At the HSE06 on r2SCAN geometries level, a Zn atom (neighbours O at 1.93, 1.98 and 2.02 Å; H at 1.66 Å; nearest metal Ga at 2.89 Å; 1.66 Å from the defect) at interstitial H (charge -1; as H on metal; nearest metals Zn at 1.7 Å, Zn at 1.7 Å, Ga at 2.2 Å, In at 2.8 Å and In at 3.0 Å) in amorphous InGaZnO4 (remark: such values missed their lab check; a learned potential made the glass; usually not the lowest form at this charge) shows a ⁶⁷Zn C_Q of 15.9 MHz and an EFG asymmetry parameter η of 0.55. According to LAK on r2SCAN geometries, a Zn atom (bonded to 4 O; 2.78 Å from the defect) at an O vacancy (charge 0; the missing O was bonded to 2 Ga and 2 Zn; nearest metals Ga at 1.6 Å, Ga at 1.7 Å, Zn at 2.6 Å, Zn at 2.8 Å and Zn at 3.3 Å) in amorphous Ga-Zn-O with Ga:Zn = 1:2 (remark: such values missed their lab check; a learned potential made the glass; includes a lasting rearrangement of the glass) has a ⁶⁷Zn C_Q of 33.5 MHz. At the LAK on r2SCAN geometries level, a Zn atom (bonded to 4 O; 3.83 Å from the defect) at an O vacancy holding one H (charge -1; as H on metal; the missing O was bonded to 1 Ga and 2 Zn; nearest metals In at 1.6 Å, In at 1.8 Å, Zn at 1.9 Å, Zn at 3.5 Å and In at 3.6 Å) in amorphous multicomponent oxide with In, Ga and Zn cations in a mole ratio of 5:1:3 (remark: such values missed their lab check; a learned potential made the glass; it may ionize in a larger cell; metals trap two of the electrons, and in HSE06 such forms are almost never as stable as charge +1; the sign means little, as η is near 1) shows a ⁶⁷Zn C_Q of 17.9 MHz. At the LAK on r2SCAN geometries level, a Zn atom (bonded to 4 O at 1.94 to 2.02 Å) in amorphous multicomponent oxide with In, Ga and Zn cations in a mole ratio of 1:1:4 (defect-free, melt-quenched sample 3) (remark: such values missed their lab check; a learned potential made the glass) shows a ⁶⁷Zn C_Q of 21.8 MHz. According to r2SCAN with semicore states, a Zn atom (bonded to 4 O at 1.93 to 2.03 Å) in amorphous multicomponent oxide with In, Ga and Zn cations in a mole ratio of 1:1:2 (defect-free, melt-quenched sample 1) (remark: such values missed their lab check; a learned potential made the glass) has a ⁶⁷Zn C_Q of 15.3 MHz. According to LAK on r2SCAN geometries, a Zn atom (bonded to 4 O at 1.87 to 2.07 Å) in amorphous multicomponent oxide with In, Ga and Zn cations in a mole ratio of 1:4:1 (defect-free, melt-quenched sample 1) (remark: such values missed their lab check; a learned potential made the glass) has a ⁶⁷Zn C_Q of 26.8 MHz. According to DFT-r2SCAN, a Zn atom (bonded to 5 O; 2.81 Å from the defect) at an O vacancy holding one H (charge -1; as H on metal; the missing O was bonded to 1 In and 3 Zn; nearest metals Zn at 1.6 Å, Zn at 1.8 Å, In at 2.0 Å, Zn at 2.2 Å and Zn at 3.1 Å) in amorphous multicomponent oxide with In, Ga and Zn cations in a mole ratio of 5:1:6 (remark: such values missed their lab check; a learned potential made the glass; it may ionize in a larger cell; metals trap two of the electrons, and in HSE06 such forms are almost never as stable as charge +1) has a ⁶⁷Zn C_Q of 28.2 MHz and an EFG asymmetry parameter η of 0.33. At the LAK on r2SCAN geometries level, a Zn atom (bonded to 4 O at 1.91 to 2.00 Å) (the lower in coupling of 2 such) in amorphous multicomponent oxide with In, Ga and Zn cations in a mole ratio of 4:2:3 (defect-free, melt-quenched sample 3) (remark: such values missed their lab check; a learned potential made the glass; the sign means little, as η is near 1) shows a ⁶⁷Zn C_Q of 13.5 MHz. At the HSE06 on r2SCAN geometries level, a Zn atom (bonded to 4 O; to 5 O without the defect; 2.57 Å from the defect) at an O vacancy holding one H (charge -1; as H on metal; the missing O was bonded to 1 Ga and 2 Zn; nearest metals Zn at 1.6 Å, Ga at 1.6 Å, Zn at 2.2 Å, Zn at 2.6 Å and In at 3.3 Å) in amorphous multicomponent oxide with In, Ga and Zn cations in a mole ratio of 2:1:1 (remark: such values missed their lab check; a learned potential made the glass; the structure isn't a minimum in HSE06; it may ionize in a larger cell; metals trap two of the electrons, and in HSE06 such forms are almost never as stable as charge +1) shows a ⁶⁷Zn C_Q of -20.8 MHz. At the HSE06 on r2SCAN geometries level, a Zn atom (bonded to 4 O at 1.93 to 1.99 Å) in amorphous In-Zn-O with In:Zn = 1:5 (defect-free, melt-quenched sample 1) (remark: such values missed their lab check; a learned potential made the glass) shows a ⁶⁷Zn C_Q of 15.4 MHz. According to r2SCAN with semicore states, a Zn atom (bonded to 4 O at 1.91 to 1.99 Å) in amorphous In-Ga-Zn oxide (In:Ga:Zn = 2:1:2) (defect-free, quenched sample 2) (remark: such values missed their lab check; a learned potential made the glass) has a ⁶⁷Zn C_Q of -16.3 MHz. According to LAK on r2SCAN geometries, a Zn atom (bonded to 4 O at 1.94 to 2.04 Å) in amorphous In-Zn-O with In:Zn = 1:2 (defect-free, melt-quenched sample 1) (remark: such values missed their lab check; a learned potential made the glass) has a ⁶⁷Zn C_Q of 29.5 MHz.